r²SCAN predicts that Y2Mg17 (R-3m) has an E$_{form}$ of -0.03 eV per atom.
r²SCAN gives cubic Mg$_{3}$Zr$_{12}$N$_{16}$ (Im-3m) an E$_{form}$ of -1.80 eV per atom.